CsRaBiThO6 (F-43m); r²SCAN, harmonic; lowest optical phonon frequency ω_opt(Γ) in r2SCAN (< 0 if imaginary): 68 cm-1; frequency of the top phonon branch at Γ at the r2SCAN level, ignoring LO-TO splitting: 661 cm-1; lowest cell-doubling phonon frequency (r2SCAN, negative if imaginary): 51 cm-1; frequency of the most unstable phonon mode from r2SCAN (negative, or 0 if all modes are stable): 0 cm-1; maximum phonon frequency (r2SCAN): 671 cm-1; mean vibrational frequency from the r²SCAN functional: 244 cm-1